Simulation summary

At the r2SCAN+rVV10 level, Rh4InBi12 [Im-3] shows a bulk modulus of 83 GPa.
At the r²SCAN level, Y2Co3Al14 [P63/mmc] (remark: metallic, and in good metals electrons carry most of the heat) shows a bulk over shear modulus of 1.45, a longitudinal sound speed of 7.40 km/s, a transverse sound speed of 4.44 km/s, a mean sound speed of 4.91 km/s, a Debye temperature of 586 K and a minimum lattice thermal conductivity of 1.5 W/(m K).
According to r²SCAN, Nb4CrRu3 [P4/mmm] has a states at the Fermi level per eV per atom of its element (Nb 4d) of 0.82, a states at the Fermi level per eV per atom of its element (Cr 3d) of 0.37 and a states at the Fermi level per eV per atom of its element (Ru 4d) of 0.79.
At the r²SCAN level, LaAgGa6 [P4/mmm] shows a volume of 20 Å³ per atom.
According to r2SCAN+rVV10, UAs2S6 [P42/m] has a calculated least direct gap of 0.83 eV and a calculated band gap with spin-orbit coupling of 0.59 eV.
At the r²SCAN level, Hf3AuC [Pm-3m] shows an absorption of a small sphere in water (400 to 700 nm) of 9.6 μm²/μm³ and an absorption of a small sphere in water (700 to 1350 nm) of 4.1 μm²/μm³.
At the r²SCAN level, Ti4Zn2N [Fd-3m] shows a permittivity at 633 nm (ε1) of 4.9 and a permittivity at 633 nm (ε2) of 20.
At the r2SCAN shifted to the HSE06 gap level, Ba2NdCu2NbO8 [P4/mmm] shows a refractive index at 589 nm (across c) of 2.67 and a refractive index at 589 nm (along c) of 2.20.
According to r²SCAN, Sc2Hf2N3 [C2/m] has a states at the Fermi level of 0.33 per eV per atom.
At the r2SCAN+U shifted to the HSE06 gap level, LiTiSi2O6 [C2/c] shows an onset of direct absorption at 1 per μm of 2.94 eV, a calculated onset above band gap of 0.03 eV, an onset of direct absorption at 10 per μm of 6.29 eV, a direct absorption at 589 nm of 0.00 per μm and an efficiency of an ideal solar cell 0.5 μm thick by direct absorption of 4.3 %.
At the r2SCAN+rVV10 shifted to the HSE06 gap level, NaAs4O6At [P6/mmm] shows a refractive index at 589 nm (across c) of 2.30 and a refractive index at 589 nm (along c) of 2.10.
According to r2SCAN+rVV10, KMnTe2 [I-4m2] has a unscreened plasma energy of free electrons of 2.49 eV, a least unscreened plasma energy over polarisations of 1.80 eV, a lowest plasmon of 1.51 eV, a width of clear window above plasmon of 0.87 eV, a sunlight absorbed by an opaque piece of 68 % and a daylight through a 10 nm film of 91 %.
According to r2SCAN+U shifted to the HSE06 gap, tapiolite-(Mn) (MnTa2O6) has an onset of direct absorption at 1 per μm of 3.46 eV, a calculated onset above band gap of 0.24 eV, an onset of direct absorption at 10 per μm of 3.83 eV, a direct absorption at 589 nm of 0.00 per μm and an efficiency of an ideal solar cell 0.5 μm thick by direct absorption of 1.4 %.
According to r2SCAN+rVV10, PbH4Se [Cmcm] has a nearest neighbours (H–H) of 0.75 Å and a nearest neighbours (Pb–Se) of 2.81 Å.
At the r²SCAN level, BaPbTeO6 [P312] shows an elastic constant (C11) of 175 GPa, an elastic constant (C12) of 96.3 GPa, an elastic constant (C13) of 47.5 GPa, an elastic constant (C33) of 91.0 GPa, an elastic constant (C44) of 32.1 GPa and an elastic constant (C15) of -13.4 GPa.
According to r2SCAN+U, CsPuVI6 [P312] has a mean Bader basin volume (Cs) of 41.6 Å³, a mean Bader basin volume (Pu) of 23.1 Å³, a mean Bader basin volume (V) of 13.8 Å³ and a mean Bader basin volume (I) of 52.3 Å³.
At the r²SCAN level, ordered SrIn0.25Ga0.75 [Pmm2] shows an energy of formation of -0.5 eV per atom.
According to r²SCAN, ZrTiMoPd [F-43m] has an energy of formation of -0.3 eV per atom.
According to r²SCAN, Heusler Co2HfAl has a states at the Fermi level per eV per atom of its element (Co 3d) of 0.22, a states at the Fermi level per eV per atom of its element (Hf 5d) of 0.20 and a states at the Fermi level per eV per atom of its element (Al 3p) of 0.17.
At the r²SCAN level, Y4Ir4Ga [C2/m] shows an energy of formation of -0.9 eV per atom.
At the r²SCAN level, TiV5W2 [I4/mmm] shows a net moment of 0.3 μB per atom.
At the r²SCAN level, YCuIn [P-62m] shows a shear modulus of 48.0 GPa, a Young's modulus of 121 GPa, a Poisson ratio of 0.26, a density of 7.07 g/cm³, a hydrostatic bulk modulus of 83.0 GPa and a universal anisotropy index of 0.91.
According to r2SCAN+rVV10, C16H20N2O2 [P1] has a hole mass (at 2° from [1−10]) of 8.6 m_e and a hole mass (at 4° from [110]) of 36 m_e.
At the r2SCAN+U level, ThPuBr6 [R-3] shows an energy above hull of 30 meV/atom and a density of 5.29 g/cm³.